{"compound": "(100) KAgSb2S4 surface", "space_group": "C2, #5", "system": "17.1 Å thick film", "method": "r²SCAN+D4", "theoretical electronic band gap [eV]": 1.51}